{"formula": "AgTaO₃ (silver tantalate)", "sg": "No. 221", "case": "biaxially strained by -1% in the (001) plane", "xc": "HSE06@PBE", "calculated energy band gap [eV]": 3.38}
{"formula": "In₃Al₃N₄As₂", "sg": "No. 156", "xc": "rSCAN", "remark": "doubtful: it includes the strain energy of another functional's geometry", "ΔEf [eV atom⁻¹]": -0.38}
{"formula": "LaAsP₂", "sg": "No. 12", "case": "biaxially strained by -1.5% in the (010) plane", "xc": "DFT (PBEsol)", "maximum distance from P to its first-shell neighbors [Å]": 2.426, "out-of-plane strain normal to (010) [%]": 1.555}
{"formula": "HfNbTa2Si2", "sg": "Amm2", "case": "at 6 GPa", "xc": "SCAN", "electronic density of states near the Fermi level (within about 0.2 eV) [states/eV per atom]": 0.634}
{"formula": "YErFeSe₄", "sg": "No. 36", "xc": "DFT (PBE)", "ΔEf [eV atom⁻¹]": -1.56}
{"formula": "PdCoGeSi", "sg": "No. 6", "xc": "PET-OMat-S (machine-learned potential)", "compression modulus [GPa]": 153}
{"formula": "MnMoB₂", "sg": "No. 119", "xc": "DFT (PBEsol)", "ΔEf [eV atom⁻¹]": -0.55}
{"formula": "Ca₃BN₂Br₃", "sg": "No. 155", "case": "biaxially strained by +1% in the (0001) plane", "xc": "DFT (PBEsol)", "reciprocal of the direction-averaged inverse hole effective mass [mₑ]": 2.800, "elastic strain energy [meV/atom]": 0.613, "average in-plane stress (tensile positive) [GPa]": 0.466}